formula & symmetry & system & functional & remark & result \\
\hline
amorphous Ga2O3 & - & O atom (neighbours Ga at 1.87 Å (which has 5 O), Ga at 1.89 Å (5 O), Ga at 1.89 Å (4 O); 2.71 Å from the defect) at an O vacancy (charge +2; the missing O was bonded to 3 Ga; nearest metals Ga at 1.9 Å, Ga at 2.1 Å, Ga at 2.3 Å, Ga at 3.0 Å and Ga at 3.1 Å) & r²SCAN with half a core hole & such values missed their lab check; a learned potential made the glass; includes a lasting rearrangement of the glass & O K-edge onset energy relative to that of the same atom in the defect-free cell -0.35 eV; defect-induced shift of the same atom's O K-edge absorption centroid 0.25 eV \\
elementary step Ti(CH3)Cl3* + AlCl2* → Ti(CH3)Cl2* + AlCl3* on the Al-terminated (110) surface of γ-TiAl & - & - & harmonic transition-state theory on rev-vdW-DF2 & this method missed its lab check on barriers & log10 of the forward reaction rate per site in s⁻¹ at unit coverages and 200 °C 8.5; log10 of the forward reaction rate per site in s⁻¹ at unit coverages and 300 °C 9.2; log10 of the forward reaction rate per site in s⁻¹ at unit coverages and 400 °C 9.7; log10 of the reverse rate constant in s⁻¹ at 300 °C, per site at unit coverages 11.6 \\
a shorted capacitor of polar (Pca21) Hf0.5Zr0.5O2 (001) between W(110) electrodes & - & 8 cation planes thick, ordered alloy, at -1% biaxial strain, bcc W strained to fit the film, abrupt single-domain model, polarization counted from cubic fluorite & LDA on r²SCAN+rVV10 geometries & the same calculation in r2SCAN+rVV10 missed its lab check; includes any change in the interface's bonding & change in electron barrier height on polarisation reversal (pointing away from the electrode minus towards it) -0.18 eV \\
non-crystalline InGaZnO4 formed by cooling at 3 kelvin per picosecond & - & O atom (bonded to 1 Ga and 3 Zn; 2.88 Å from the defect) at an O vacancy holding one H (charge +1; as H on metal; the missing O was bonded to 1 Ga and 2 Zn; nearest metals Ga at 1.5 Å, Zn at 2.0 Å, Zn at 2.6 Å, Ga at 2.9 Å and Ga at 2.9 Å) & LAK on r²SCAN geometries & such values missed their lab check; a learned potential made the glass; includes a lasting rearrangement of the glass & oxygen-17 quadrupolar coupling C_Q 2.62 MHz \\
monoclinic HfO2 & P21/c & interstitial Li, net spin 1 μB at charge 0 and 0 μB at charge -1 & HSE06 & one charge is never the lowest (negative U) & transition level ε(0/-) measured from the VBM 5.41 eV; transition level ε(0/-) measured down from the CBM 0.31 eV \\
MoF6_ads → MoF5_ads + F_ads on silicon-terminated tetragonal MoSi2(112) & - & - & optB88-vdW//rev-vdW-DF2 & this method puts whole depositions too far uphill & ΔE_rxn (species adsorbed separately) -1.14 eV \\
monoclinic Al7 N8 Sc1 & Cm & W(i), ordered alloy & G₀W₀@r²SCAN + r²SCAN relaxation energies & a lower state may be missing; spin-orbit coupling matters here, and is left out; less sure for a partly filled d or f shell; the host's gap may be too narrow; not converged with the cell's size; not checked against measurements & transition level ε(+/0) measured from the VBM 4.39 eV \\
bare W(110) & - & surface W atom (bonded to H and 10 W, and to C of the adsorbate; level with the adsorbate-free surface's top heavy atom; one of 2 alike) beside reacted EtI (split into C2H5 (on W) and I (on W)), coverage 0.88 per nm² & r²SCAN+rVV10 & other products may be lower & tungsten–hydrogen bond length 2.19 Å; length of the shortest tungsten–tungsten bond 2.66 Å; d_max(W–W) 3.17 Å; tungsten–carbon bond distance to the adsorbate 2.30 Å \\
a-Si2N2O & - & one Ne atom, saddle-point configuration at one model cell's migration bottleneck, inside a ring containing 6 Si, 5 N and 1 O, centre 1.92 Å from the nearest atom of the guest-free glass, minimum guest–host distance 2.19 Å (Ne–O) & r²SCAN+rVV10 & a learned potential made the glass & highest harmonic vibrational wavenumber of the guest in the rigid glass 430 cm-1; ω_harm of the guest (2nd highest mode, fixed host) 200 cm-1 \\
amorphous oxide with a metal composition of In:Ga:Zn = 1:1:4 & - & Zn atom (bonded to 4 O at 1.92 to 2.03 Å), quenched sample no. 3, free of defects & HSE06 on r²SCAN geometries & such values missed their lab check; a learned potential made the glass & C_Q(⁶⁷Zn) -19.0 MHz \\
the gas-phase dissociation Rh(acac)(cod) → Rh(acac) + cod & - & acac: acetylacetonato, cod: 1,5-cyclooctadiene & B2GP-PLYP-D3(BJ)//ωB97X-D3(BJ) & not checked against measurements; a ground state's spin is unsure & bond dissociation energy at 0 K 4.31 eV \\
the gas-phase reaction Al(CH3CH2CH2CH2)(CH3)2 → Al(CH3) + CH3CH2CH2CH2CH3 & - & - & ωB97M(2)//PBE0-D3(BJ) & not checked against measurements & reaction enthalpy at 298 K 137.4 kJ mol⁻¹ \\
w-Zn0.750Ca0.250O with a 180° domain wall on (10-10) & - & zigzag inversion domain wall IDB*, one random distribution of the alloying elements, 216 sites in the model & r²SCAN+rVV10 & - & d_mean(Zn) inside a domain 1.982 Å; d_mean(Ca) inside a domain 2.258 Å; mean bond length d_av of Zn in the domain-wall layer 1.979 Å; mean bond length d_av of Ca in the domain-wall layer 2.260 Å \\
one Hf atom on a free-standing pristine TaS2 monolayer with the trigonal prismatic 1H structure & - & relaxed adsorption geometry & rev-vdW-DF2 & - & q_Bader(Hf) 1.58 e; μ_Hf (Hirshfeld) 0.00 μB; M_tot 0 μB; distance of closest approach between Hf and S atoms 2.32 Å; distance of closest approach between Hf and Ta atoms 3.09 Å \\
(2×1) Si(100) with one fluorine atom chemisorbed on each atom of the surface dimers & - & etch step F2(g) → F (on a further Si and a further Si) + F (on the site's neighbour Si), with the surface's Si-Si parted (the first reaction of F2 near the C-Si back bond of (*Si)2(*SiF)CF; C in place of the reacting Si atom), lateral cell size: 1.18 nm² & RPBE//r²SCAN+rVV10 & r2SCAN+rVV10 missed its lab check on barriers; another bond may react more easily & E_act (adsorbed reactants → TS) 0.11 eV; transition-state energy relative to the separated reactants 0.37 eV; backward barrier 5.45 eV; ΔE‡_overall (maximum of E_j − E_i with state j after state i) 0.37 eV \\
gas-phase oxidative-addition pathway from Ru(CO)4 + H2O to RuH(OH)(CO)4 & - & - & PW6B95-D3(BJ)//ωB97X-D3(BJ) & the same calculation in ωB97M-V missed its lab check on activation energies & Δ‡H at 298 K (singlet PES, referenced to separated reactants) 92.0 kJ mol⁻¹ \\
Mo(110), with half a layer of O in threefold hollows (2×1) & - & Cl atom (bonded to 3 Mo of the surface) of reacted MoCl5 (split into Cl4Mo (on Mo and O) and Cl (on Mo)), coverage 0.89 per nm² & r²SCAN ΔSCF on r²SCAN+rVV10 geometries & its lab check passed, but had no case like this; other products may be lower & Cl 2p3/2 core-level binding energy relative to E_F (calibrated against one experimental peak) 198.84 eV \\
a-SiO2 & - & one NO molecule, closest guest–host pair N···O at 2.58 Å, in one cell's bottleneck, bounded by a ring of 7 Si plus 7 O and centred 2.07 Å from the nearest atom of the glass without the guest & transition-state theory on r²SCAN+rVV10 & not checked against measurements; a learned potential made the glass; the search can miss sites where the gas takes an electron or reacts; uncertain by an order of magnitude or more; a real film may be far more permeable & cell-specific log10 permeability (mol/(m s Pa), dilute gas, T = 25 °C) -24.8; cell-specific log10 permeability (mol/(m s Pa), dilute gas, T = 200 °C) -21.3; cell-specific log10 permeability (mol/(m s Pa), dilute gas, T = 400 °C) -19.5; cell-specific log10 permeability (mol/(m s Pa), dilute gas, T = 900 °C) -17.5 \\
gas-phase dissociation Ti(allyl)Cl3⁻ → TiCl3 + allyl⁻ & - & - & ωB97M-V//ωB97X-D3(BJ) & not checked against measurements & D(0 K) 3.79 eV \\
amorphous oxide with a metal composition of In:Ga:Zn = 3:2:1 & - & O atom (bonded to 2 In and 2 Zn at 1.95 to 2.26 Å), quenched sample no. 1, free of defects & LAK on r²SCAN geometries & such values missed their lab check; a learned potential made the glass; the sign means little, as η is near 1 & oxygen-17 quadrupolar coupling C_Q 0.96 MHz \\
amorphous Al2O3 on amorphous SiO2 & - & O atom (bonded to 3 Al at 1.77 to 1.88 Å; 2.3 Å from the defect's centre; 3.7 Å into the amorphous Al2O3 from the interface) at interstitial H (charge -1; 2.2 Å into the amorphous Al2O3 from the interface) in a stack & PBEsol ΔSCF on HSE06 geometries & atoms' shifts narrowly missed their lab check; one small model of the interface; includes a wider rearrangement of the stack & O 1s core-level shift (CLS) referenced to the same atom in the defect-free cell 0.45 eV; initial-state contribution to the O 1s core-level shift relative to the same atom without the defect 0.34 eV; final-state contribution to the O 1s core-level shift relative to the same atom without the defect 0.11 eV \\
ion-pair production in the gas phase (e + AgCl(N2) → N2⁺ + AgCl⁻ + e) & - & - & CCSD(T)//ωB97X-D3(BJ) & not checked against measurements & thermodynamic energy threshold E_thr at 0 K 14.55 eV \\
Al-doped polar orthorhombic HfO2 (Pca2₁) with Al on 6.25% of cation sites and charge-compensating vacancies on 1.56% of O sites & - & (001) thin film, in-plane biaxial strain +1%, one Hf30Al2O63 quasirandom supercell, homogeneous ferroelectric switching with the path passing through the tetragonal polymorph & PBEsol & not checked against measurements; the tetragonal structure is no minimum here, so the path may pass by others & polarisation switching barrier 42.3 meV per formula unit; energy of the switched state relative to the initial state, with the dopant sites unchanged 32.3 meV per formula unit; P_s = ΔP/2 along the c axis 41.6 μC/cm2 \\
the reaction Ti(CH3CH(CH3)O)4(NH3)* → Ti(CH3CH(CH3)O)4* + NH3* on N/Ti-terminated TiN(100) & - & - & r²SCAN+rVV10//rev-vdW-DF2 & this method puts whole depositions too far uphill & ΔE_rxn (species adsorbed separately) -0.30 eV \\